MgZnO₂ in space group Pmc2₁ with 3.12% W substitution on the Mg sublattice, 6.6×10²⁰ cm⁻³, ordered alloy, periodic array of neutral dopants, at the undoped r2SCAN lattice, site symmetry m, no spin-orbit coupling / TASK on r²SCAN geometries (remark: not checked against measurements; another form is close in energy, and other methods may prefer it) / share of the conduction band edge on W 7.7 % / spin splitting of the conduction band edge (minority minus majority) -0.231 eV